First-principles data

* isolated neutral Mg–Tl diatomic system, lowest-lying state found, measured from the free-atom dissociation limit: scalar-relativistic PBE0 (remark: not checked against measurements; lacks spin-orbit coupling, which matters here) interatomic potential energy U(r) at r = 2.6 Å -0.175 eV, interatomic potential energy U(r) at r = 2.8 Å -0.360 eV
* isolated neutral Tl–Pb diatomic system, lowest-lying state found, measured from the free-atom dissociation limit: scalar-relativistic CCSD(T) (remark: not checked against measurements) interatomic potential energy U(r) at r = 0.9 Å 681.8 eV, interatomic potential energy U(r) at r = 1 Å 433.0 eV, interatomic potential energy U(r) at r = 1.1 Å 278.5 eV
* isolated neutral Li–Ge diatomic system, lowest-lying state found, measured from the free-atom dissociation limit: scalar-relativistic MP2 (remark: not checked against measurements) interatomic potential energy U(r) at r = 0.07 Å 11630.9 eV, interatomic potential energy U(r) at r = 0.1 Å 6807.1 eV, interatomic potential energy U(r) at r = 0.125 Å 4742.3 eV, interatomic potential energy U(r) at r = 0.15 Å 3448.0 eV, interatomic potential energy U(r) at r = 0.2 Å 1966.2 eV, interatomic potential energy U(r) at r = 0.25 Å 1209.3 eV
* isolated neutral Cl–Te diatomic system, lowest-lying state found, measured from the free-atom dissociation limit: scalar-relativistic ωB97M-V (remark: not checked against measurements) interatomic potential energy U(r) at r = 2 Å -1.494 eV, interatomic potential energy U(r) at r = 2.2 Å -2.651 eV
* an isolated pair of neutral Cu and Rb atoms, lowest electronic state found, relative to the separate atoms: scalar-relativistic Hartree-Fock (remark: not checked against measurements) interatomic potential energy U(r) at r = 2 Å 3.046 eV, interatomic potential energy U(r) at r = 2.2 Å 1.767 eV, interatomic potential energy U(r) at r = 2.4 Å 0.997 eV
* isolated neutral Kr–Tc diatomic system, lowest-lying state found, measured from the free-atom dissociation limit: scalar-relativistic ωB97M-V (remark: not checked against measurements) interatomic potential energy U(r) at r = 1.3 Å 54.51 eV, interatomic potential energy U(r) at r = 1.4 Å 36.34 eV, interatomic potential energy U(r) at r = 1.5 Å 24.39 eV, interatomic potential energy U(r) at r = 1.6 Å 16.44 eV, interatomic potential energy U(r) at r = 1.8 Å 7.510 eV, interatomic potential energy U(r) at r = 2 Å 3.480 eV
* isolated neutral Na–Ga diatomic system, lowest-lying state found, measured from the free-atom dissociation limit: scalar-relativistic CCSD(T) (remark: not checked against measurements) interatomic potential energy U(r) at r = 0.15 Å 11354.8 eV, interatomic potential energy U(r) at r = 0.2 Å 6527.7 eV, interatomic potential energy U(r) at r = 0.25 Å 4172.8 eV, interatomic potential energy U(r) at r = 0.3 Å 2734.2 eV, interatomic potential energy U(r) at r = 0.35 Å 1848.6 eV, interatomic potential energy U(r) at r = 0.4 Å 1291.4 eV
* free pair of neutral calcium atoms, lowest-lying state found, measured from the free-atom dissociation limit: scalar-relativistic LDA (remark: not checked against measurements) interatomic potential energy U(r) at r = 3 Å 0.378 eV, interatomic potential energy U(r) at r = 3.25 Å 0.042 eV, interatomic potential energy U(r) at r = 3.5 Å -0.203 eV, interatomic potential energy U(r) at r = 3.75 Å -0.308 eV
* isolated neutral Cr–Ga diatomic system, lowest-lying state found, measured from the free-atom dissociation limit: scalar-relativistic CCSD(T) (remark: not checked against measurements) interatomic potential energy U(r) at r = 2.2 Å -0.545 eV, interatomic potential energy U(r) at r = 2.4 Å -1.035 eV
* isolated neutral Ti–Cr diatomic system, lowest-lying state found, measured from the free-atom dissociation limit: scalar-relativistic r2SCAN (remark: not checked against measurements) interatomic potential energy U(r) at r = 0.5 Å 999.1 eV, interatomic potential energy U(r) at r = 0.6 Å 527.8 eV, interatomic potential energy U(r) at r = 0.7 Å 281.9 eV
* isolated neutral Sc–Te diatomic system, lowest-lying state found, measured from the free-atom dissociation limit: scalar-relativistic CCSD(T) (remark: not checked against measurements) interatomic potential energy U(r) at r = 1.3 Å 55.28 eV, interatomic potential energy U(r) at r = 1.4 Å 37.49 eV, interatomic potential energy U(r) at r = 1.5 Å 25.35 eV, interatomic potential energy U(r) at r = 1.6 Å 16.54 eV, interatomic potential energy U(r) at r = 1.8 Å 5.715 eV, interatomic potential energy U(r) at r = 2 Å 0.220 eV
* isolated neutral P–Bi diatomic system, lowest-lying state found, measured from the free-atom dissociation limit: scalar-relativistic CCSD(T) (remark: not checked against measurements; lacks spin-orbit coupling, which matters here) interatomic potential energy U(r) at r = 1.6 Å 10.90 eV, interatomic potential energy U(r) at r = 1.8 Å 2.042 eV, interatomic potential energy U(r) at r = 2 Å -1.721 eV, interatomic potential energy U(r) at r = 2.2 Å -2.937 eV
* isolated neutral Cs–Tl diatomic system, lowest-lying state found, measured from the free-atom dissociation limit: scalar-relativistic CCSD(T) (remark: not checked against measurements; lacks spin-orbit coupling, which matters here) interatomic potential energy U(r) at r = 1.2 Å 166.1 eV, interatomic potential energy U(r) at r = 1.3 Å 112.1 eV, interatomic potential energy U(r) at r = 1.4 Å 77.10 eV, interatomic potential energy U(r) at r = 1.5 Å 53.81 eV, interatomic potential energy U(r) at r = 1.6 Å 37.99 eV, interatomic potential energy U(r) at r = 1.8 Å 19.42 eV
* an isolated pair of neutral Mg and Cs atoms, lowest electronic state found, relative to the separate atoms: scalar-relativistic LDA (remark: not checked against measurements) interatomic potential energy U(r) at r = 0.2 Å 11390.9 eV, interatomic potential energy U(r) at r = 0.25 Å 7027.6 eV, interatomic potential energy U(r) at r = 0.3 Å 4678.4 eV, interatomic potential energy U(r) at r = 0.35 Å 3240.3 eV, interatomic potential energy U(r) at r = 0.4 Å 2285.7 eV, interatomic potential energy U(r) at r = 0.45 Å 1656.4 eV
* isolated neutral O–Zn diatomic system, lowest-lying state found, measured from the free-atom dissociation limit: scalar-relativistic Hartree-Fock (remark: not checked against measurements) interatomic potential energy U(r) at r = 0.4 Å 927.2 eV, interatomic potential energy U(r) at r = 0.45 Å 646.4 eV, interatomic potential energy U(r) at r = 0.5 Å 460.9 eV, interatomic potential energy U(r) at r = 0.6 Å 250.1 eV, interatomic potential energy U(r) at r = 0.7 Å 145.4 eV, interatomic potential energy U(r) at r = 0.8 Å 87.92 eV
* isolated neutral He–Se diatomic system, lowest-lying state found, measured from the free-atom dissociation limit: scalar-relativistic r2SCAN (remark: not checked against measurements) interatomic potential energy U(r) at r = 2.2 Å 0.382 eV, interatomic potential energy U(r) at r = 2.4 Å 0.196 eV, interatomic potential energy U(r) at r = 2.6 Å 0.099 eV, interatomic potential energy U(r) at r = 2.8 Å 0.049 eV
* isolated neutral Cr–Co diatomic system, lowest-lying state found, measured from the free-atom dissociation limit: scalar-relativistic MP2 (remark: not checked against measurements; less sure, as one determinant describes the pair poorly; far from CCSD(T), as second order isn't enough) interatomic potential energy U(r) at r = 1.5 Å -3.869 eV, interatomic potential energy U(r) at r = 1.6 Å -2.891 eV
* isolated neutral N–Ag diatomic system, lowest-lying state found, measured from the free-atom dissociation limit: scalar-relativistic PBE0 (remark: not checked against measurements) interatomic potential energy U(r) at r = 1 Å 43.79 eV, interatomic potential energy U(r) at r = 1.1 Å 26.73 eV, interatomic potential energy U(r) at r = 1.2 Å 16.08 eV, interatomic potential energy U(r) at r = 1.3 Å 9.362 eV, interatomic potential energy U(r) at r = 1.4 Å 5.121 eV, interatomic potential energy U(r) at r = 1.5 Å 2.455 eV
* isolated neutral Pd–Sn diatomic system, lowest-lying state found, measured from the free-atom dissociation limit: scalar-relativistic r2SCAN (remark: not checked against measurements) interatomic potential energy U(r) at r = 0.8 Å 636.2 eV, interatomic potential energy U(r) at r = 0.9 Å 399.2 eV, interatomic potential energy U(r) at r = 1 Å 256.8 eV, interatomic potential energy U(r) at r = 1.1 Å 167.0 eV, interatomic potential energy U(r) at r = 1.2 Å 108.1 eV, interatomic potential energy U(r) at r = 1.3 Å 69.03 eV
* isolated neutral S–Ag diatomic system, lowest-lying state found, measured from the free-atom dissociation limit: scalar-relativistic CCSD(T) (remark: not checked against measurements) interatomic potential energy U(r) at r = 1.2 Å 41.76 eV, interatomic potential energy U(r) at r = 1.3 Å 26.32 eV, interatomic potential energy U(r) at r = 1.4 Å 16.31 eV, interatomic potential energy U(r) at r = 1.5 Å 9.647 eV, interatomic potential energy U(r) at r = 1.6 Å 5.218 eV, interatomic potential energy U(r) at r = 1.8 Å 0.412 eV
* isolated neutral Mn–La diatomic system, lowest-lying state found, measured from the free-atom dissociation limit: scalar-relativistic CCSD(T) (remark: not checked against measurements) interatomic potential energy U(r) at r = 1.5 Å 11.35 eV, interatomic potential energy U(r) at r = 1.6 Å 6.471 eV
* isolated neutral Ge–Xe diatomic system, lowest-lying state found, measured from the free-atom dissociation limit: scalar-relativistic r2SCAN (remark: not checked against measurements) interatomic potential energy U(r) at r = 0.3 Å 10213.7 eV, interatomic potential energy U(r) at r = 0.35 Å 6918.9 eV, interatomic potential energy U(r) at r = 0.4 Å 4854.4 eV, interatomic potential energy U(r) at r = 0.45 Å 3414.7 eV, interatomic potential energy U(r) at r = 0.5 Å 2468.5 eV, interatomic potential energy U(r) at r = 0.6 Å 1394.6 eV
* isolated neutral Mg–Re diatomic system, lowest-lying state found, measured from the free-atom dissociation limit: scalar-relativistic r2SCAN (remark: not checked against measurements) interatomic potential energy U(r) at r = 0.25 Å 8533.5 eV, interatomic potential energy U(r) at r = 0.3 Å 5423.4 eV, interatomic potential energy U(r) at r = 0.35 Å 3622.0 eV, interatomic potential energy U(r) at r = 0.4 Å 2520.6 eV, interatomic potential energy U(r) at r = 0.45 Å 1802.7 eV, interatomic potential energy U(r) at r = 0.5 Å 1308.0 eV
* isolated neutral Mn–W diatomic system, lowest-lying state found, measured from the free-atom dissociation limit: scalar-relativistic ωB97M-V (remark: not checked against measurements) interatomic potential energy U(r) at r = 0.3 Å 10177.0 eV, interatomic potential energy U(r) at r = 0.35 Å 6760.0 eV, interatomic potential energy U(r) at r = 0.4 Å 4579.3 eV, interatomic potential energy U(r) at r = 0.45 Å 3183.3 eV, interatomic potential energy U(r) at r = 0.5 Å 2275.5 eV, interatomic potential energy U(r) at r = 0.6 Å 1228.5 eV